formula; symmetry; system; observed; functional; remark; result
CdHgIn2Al2O8; Pm; -; -; MACE-MPA-0 (machine-learned potential); -; mean atomic volume 12.8 A^3/atom
FeI2; P-3m1; -; formation enthalpy -113 kJ/mol, or -0.3904 eV/atom (298 K); PET-OMat-S (machine-learned potential); "not the ground state; doubtful: it includes the strain energy of another functional's geometry"; heat of formation -0.20 eV atom⁻¹
InAl₂P₃(100) slab; #36; 17.9 Å film; -; rev-vdW-DF2; -; ionization potential (IP) 5.71 eV
Sc₄AlInN₆; #12; -; -; PET-OMAD-S+D3(BJ) (machine-learned potential); -; heat of formation -1.67 eV atom⁻¹
MoVS4; P-6m2; -; -; PBE+D3(BJ); -; "density of electronic states g(E) within roughly 0.4 eV on either side of the Fermi level 0.292 states/eV per atom; DOS spin polarization near EF -19.10 %; max. atomic spin moment ms 0.695 Bohr magnetons"
MoCoSi; Pnma; (100) surface, 12.1 Å film; -; DFT-PBE; -; work function 4.80 eV
Mg3ZnS4; R-3m; -; -; DFT-PBEsol; -; "a 3.636 Å; unit-cell edge length c 35.58 Å; crystallographic density Dx 3.260 g/cm^3; average nearest-neighbor distance 2.561 Å; smallest interatomic separation 2.530 Å"
CoAlO₃(101̄1) slab; #148; 7.9 Å film; -; DFT-PBE; -; EA 5.61 eV